Simulation summary

compound & system & method & remark & result \\
\hline
HCOOH(ads) → HCOO(ads) + H(ads) on Ru(10-15) at an O precoverage of 8.9 nm⁻² & periodic surface cell of 1.35 square nanometres & harmonic transition-state theory on optB88-vdW//rev-vdW-DF2 & the same calculation in rev-vdW-DF2 missed its lab check on clean surfaces' barriers; the layer rearranges into a higher form than its reference, and a lower one may exist; the search may have missed a lower arrangement of the layer; any barrier to entering the layer is left out & log10(reaction probability per collision from the gas) at 300 °C, site blocking by the layer ignored -1.6 \\
bromine transfer to the surface (MoO$_2$Br$_2$* → MoO$_2$Br* + Br*) on tetragonal MoSi$_2$(112) with Si termination and an initial Br adatom density of 6.5 nm⁻² & periodic surface cell of 1.24 square nanometres & harmonic transition-state theory on rev-vdW-DF2 & this method missed its lab check on clean surfaces' barriers; the layer has a lower arrangement that the search missed; the surface itself rearranges; no saddle, and the path may rise further; may be too fast, as any rise to the separated fragments isn't counted & log10(reaction probability per collision from the gas) at 300 °C, site blocking by the layer ignored 0.0 \\
reaction Al(N(CH3)2)3* → Al(N(CH3)2)2* + N(CH3)2* on Al-terminated RuAl(100) precovered with 1.9 acac per nm² & 1.61 nm² cell, acac: acetylacetonate & harmonic transition-state theory on RPBE//rev-vdW-DF2 & the barrier may be far too high, as the path may not begin at the reactant's lowest pose; the layer rearranges into a higher form than its reference, and a lower one may exist; may be too fast, as any rise to the separated fragments isn't counted & log10(reaction probability per collision from the gas) at 300 °C, site blocking by the layer ignored -16.8 \\
CH$_3$CH$_2$I* → CH$_3$CHI* + H* on Cp-precovered Ir(111) (1.9 Cp/nm²) & periodic surface cell of 1.61 square nanometres & harmonic transition-state theory on optB88-vdW//rev-vdW-DF2 & the same calculation in rev-vdW-DF2 missed its lab check on clean surfaces' barriers; the layer has a lower arrangement that the search missed; any barrier to entering the layer is left out; further bonds break past the saddle & log10(reaction probability per collision from the gas) at 300 °C, site blocking by the layer ignored -5.0 \\
surface reaction SiH$_2$I$_2$* → SiH$_2$I* + I* over IrSi(011), Si-terminated, axes b < a < c, with a preadsorbed F density of 5.1 per nm² & periodic surface cell of 1.57 square nanometres & harmonic transition-state theory on r²SCAN+rVV10//rev-vdW-DF2 & the same calculation in rev-vdW-DF2 missed its lab check on clean surfaces' barriers; any barrier to entering the layer is left out & log10(reaction probability per collision from the gas) at 300 °C, site blocking by the layer ignored -1.3 \\
acac elimination, SiI$_3$OC(CH$_3$)(CHC(CH$_3$)(O))* → acac* + SiI$_3$*, on Ni/Si-terminated NiSi(010) (b < a < c axis convention) & acac: acetylacetonate & harmonic transition-state theory on rev-vdW-DF2 & this method missed its lab check on barriers; it probably has a faster way to split; only an estimate, as no saddle converged & log10 of the reaction probability per incident gas molecule at 300 °C 0.0 \\
HCOOH* dissociating into CHOH* and O* on Mo (110) precovered with 1.1 methylbenzene per square nanometre & periodic surface cell of 1.75 square nanometres & harmonic transition-state theory on r²SCAN+rVV10//rev-vdW-DF2 & the same calculation in rev-vdW-DF2 missed its lab check on clean surfaces' barriers; any barrier to entering the layer is left out & log10(reaction probability per collision from the gas) at 300 °C, site blocking by the layer ignored 0.0 \\
reaction AlH(CH3)2* → Al(CH3)2* + H* on Al-terminated γ-TiAl(110) precovered with 17.5 Al per nm² & periodic surface cell of 1.37 square nanometres & harmonic transition-state theory on r²SCAN+rVV10//rev-vdW-DF2 & the same calculation in rev-vdW-DF2 missed its lab check on clean surfaces' barriers; the slab's lower magnetic state isn't used & log10 of the reaction probability per incident gas molecule at 300 °C 0.0 \\
the reaction SiH2Cl2* → SiH2Cl* + Cl* on Ni-terminated δ-Ni2Si(100) (axes b < a < c) precovered with 5.7 CO per nm² & 1.05 nm² cell & harmonic transition-state theory on r²SCAN+rVV10//rev-vdW-DF2 & the same calculation in rev-vdW-DF2 missed its lab check on clean surfaces' barriers; the barrier may be too high, as the path starts above the reactants' lowest state; the saddle has no imaginary mode on a rigid slab; the layer rearranges into a higher form than its reference, and a lower one may exist; the barrier may be too low, as DFT didn't follow the whole path & log10(reaction probability per collision from the gas) at 300 °C, site blocking by the layer ignored -0.6 \\
HCN(ads) → CH(ads) + N(ads) on NbSi$_2$(10-12) (Si termination, Cl precoverage 3.9 nm⁻²) & periodic surface cell of 1.53 square nanometres & harmonic transition-state theory on r²SCAN+rVV10//rev-vdW-DF2 & the same calculation in rev-vdW-DF2 missed its lab check on clean surfaces' barriers; the barrier may be far too high, as the path may not begin at the reactant's lowest pose; any barrier to entering the layer is left out & log10(reaction probability per collision from the gas) at 300 °C, site blocking by the layer ignored 0.0 \\
the reaction SiH3N(CH3)2* → N(CH3)2* + SiH3* on Co/Si-terminated CoSi(100) precovered with 3.4 CH2CHCH2 per nm² & 1.17 nm² cell & harmonic transition-state theory on RPBE//rev-vdW-DF2 & the layer rearranges into a higher form than its reference, and a lower one may exist; only an estimate, as no saddle converged; may be too fast, as any rise to the separated fragments isn't counted & log10(reaction probability per collision from the gas) at 300 °C, site blocking by the layer ignored -31.6 \\
the reaction (CH3)2NNH2* → CH3N(CH2)NH2* + H* on Rh(111) precovered with 3.0 PF3 per nm² & 1.01 nm² cell & harmonic transition-state theory on optB88-vdW//rev-vdW-DF2 & the same calculation in rev-vdW-DF2 missed its lab check on clean surfaces' barriers; the barrier may be too high, as the path starts above the reactants' lowest state; the layer rearranges into a higher form than its reference, and a lower one may exist; any barrier to entering the layer is left out; may be too fast, as any rise to the separated fragments isn't counted & log10(reaction probability per collision from the gas) at 300 °C, site blocking by the layer ignored 0.0 \\
SiCl$_3$OH(ads) → SiCl$_2$OH(ads) + Cl(ads) on Mo$_3$Si(110) (Si termination, O precoverage 11.8 nm⁻²) & periodic surface cell of 1.35 square nanometres & harmonic transition-state theory on optB88-vdW//rev-vdW-DF2 & the same calculation in rev-vdW-DF2 missed its lab check on clean surfaces' barriers; the layer has a lower arrangement that the search missed; the surface itself rearranges & log10(reaction probability per collision from the gas) at 300 °C, site blocking by the layer ignored -6.9 \\
bond scission in Si$_3$H$_8$* to give SiH$_3$SiH$_2$* and SiH$_3$* on Si-terminated TaSi$_2$(10-12) with a pre-existing Br adlayer of 7.9 atoms per nm² & periodic surface cell of 1.53 square nanometres & harmonic transition-state theory on optB88-vdW//rev-vdW-DF2 & the same calculation in rev-vdW-DF2 missed its lab check on clean surfaces' barriers; the layer has a lower arrangement that the search missed; the surface itself rearranges; the layer rearranges into a higher form than its reference, and a lower one may exist; may include a further rebuilding of the surface; only an estimate, as no saddle converged & log10(reaction probability per collision from the gas) at 300 °C, site blocking by the layer ignored -25.8 \\
reaction Al(CH3CH(CH2)CH3)3* → Al(CH3CH(CH2)CH3)2* + CH3CH(CH2)CH3* on Al/Sc-terminated Al3Sc(111) precovered with 2.5 CH3CH(CH2)CH3 per nm² & periodic surface cell of 2.03 square nanometres & harmonic transition-state theory on r²SCAN+rVV10//rev-vdW-DF2 & the same calculation in rev-vdW-DF2 missed its lab check on clean surfaces' barriers; any barrier to entering the layer is left out; may be too fast, as any rise to the separated fragments isn't counted & log10(reaction probability per collision from the gas) at 300 °C, site blocking by the layer ignored -0.6 \\
the reaction Rh(CH2CHCH2)(CO)2* → Rh(CH2CHCH)(CO)2* + H* on Al/Rh-terminated RhAl(110) precovered with 2.0 CH3CH(CH2)CH3 per nm² & 1.01 nm² cell & harmonic transition-state theory on optB88-vdW//rev-vdW-DF2 & the same calculation in rev-vdW-DF2 missed its lab check on clean surfaces' barriers; the barrier may be too high, as the path starts above the reactants' lowest state; may be too fast, as any rise to the separated fragments isn't counted & log10(reaction probability per collision from the gas) at 300 °C, site blocking by the layer ignored 0.0 \\
the reaction Ti(CH3)2Cp2* → Ti(CH3)Cp2* + CH3* on Si-terminated C54-TiSi2(111) precovered with 3.9 N(CH3)2 per nm² & 1.82 nm² cell & harmonic transition-state theory on RPBE//rev-vdW-DF2 & the search may have missed a lower arrangement of the layer; may be too fast, as any rise to the separated fragments isn't counted & log10(reaction probability per collision from the gas) at 300 °C, site blocking by the layer ignored -21.5 \\
the reaction AlI3* → AlI2* + I* on Al/Co-terminated CoAl(110) precovered with 3.3 PF3 per nm² & 0.91 nm² cell & harmonic transition-state theory on rev-vdW-DF2 & this method missed its lab check on clean surfaces' barriers; the layer rearranges into a higher form than its reference, and a lower one may exist; may be too fast, as any rise to the separated fragments isn't counted & log10(reaction probability per collision from the gas) at 300 °C, site blocking by the layer ignored 0.0 \\
bond scission in Co(CH$_2$CHCH$_2$)(CO)$_3$* to give Co(CO)$_3$* and CH$_2$CHCH$_2$* on Si-terminated CoSi$_2$(111) with a pre-existing H adlayer of 8.1 atoms per nm² & periodic surface cell of 1.49 square nanometres & harmonic transition-state theory on r²SCAN+rVV10//rev-vdW-DF2 & the same calculation in rev-vdW-DF2 missed its lab check on clean surfaces' barriers; the layer has a lower arrangement that the search missed; a lower path may have been missed; any barrier to entering the layer is left out; may be too fast, as any rise to the separated fragments isn't counted & log10(reaction probability per collision from the gas) at 300 °C, site blocking by the layer ignored -0.3 \\
reaction HCl* → Cl* + H* on Si-terminated tetragonal WSi$_2$(112) precovered with 8.0 Cl per nm² & periodic surface cell of 1.24 square nanometres & harmonic transition-state theory on r²SCAN+rVV10//rev-vdW-DF2 & the same calculation in rev-vdW-DF2 missed its lab check on clean surfaces' barriers; the layer has a lower arrangement that the search missed; the surface itself rearranges; counts from the reactant's rearranged layer; may include a further rebuilding of the surface & log10(reaction probability per collision from the gas) at 300 °C, site blocking by the layer ignored -5.6 \\
the reaction AlCl3* → AlCl2* + Cl* on Al/Ni-terminated NiAl(110) precovered with 2.4 dmap per nm² & 1.64 nm² cell, dmap: 1-dimethylamino-2-propoxide & harmonic transition-state theory on rev-vdW-DF2 & this method missed its lab check on clean surfaces' barriers; the layer has a lower arrangement that the search missed; the saddle has no imaginary mode on a rigid slab; the layer rearranges into a higher form than its reference, and a lower one may exist; any barrier to entering the layer is left out; may be too fast, as any rise to the separated fragments isn't counted & log10(reaction probability per collision from the gas) at 300 °C, site blocking by the layer ignored 0.0 \\
AlCl3(ads) → AlCl2(ads) + Cl(ads) on θ-CuAl2(001) (Al termination, I precoverage 6.8 nm⁻²) & supercell area of 1.46 nm² & harmonic transition-state theory on optB88-vdW//rev-vdW-DF2 & the same calculation in rev-vdW-DF2 missed its lab check on clean surfaces' barriers; the saddle has no imaginary mode on a rigid slab; the surface itself rearranges; the layer rearranges into a higher form than its reference, and a lower one may exist; any barrier to entering the layer is left out; may be too fast, as any rise to the separated fragments isn't counted & log10(reaction probability per collision from the gas) at 300 °C, site blocking by the layer ignored -7.1 \\
the reaction AlCl3* → AlCl2* + Cl* on Al-terminated Al3Ti(110) precovered with 17.9 Ti per nm² & 1.4 nm² cell & harmonic transition-state theory on optB88-vdW//rev-vdW-DF2 & the same calculation in rev-vdW-DF2 missed its lab check on clean surfaces' barriers; the surface itself rearranges; the program warned about an electronic state; may be too fast, as any rise to the separated fragments isn't counted & log10 of the reaction probability per incident gas molecule at 300 °C 0.0 \\
the reaction Pt(CH3)2(CO)2* → Pt(CH3)2(CO)* + CO* on Si-terminated PtSi(011) (axes b < a < c) precovered with 5.7 I per nm² & 1.58 nm² cell & harmonic transition-state theory on r²SCAN+rVV10//rev-vdW-DF2 & the same calculation in rev-vdW-DF2 missed its lab check on clean surfaces' barriers; the barrier may be too high, as the path starts above the reactants' lowest state; no saddle was found on the path; may be too fast, as any rise to the separated fragments isn't counted & log10(reaction probability per collision from the gas) at 300 °C, site blocking by the layer ignored -6.8 \\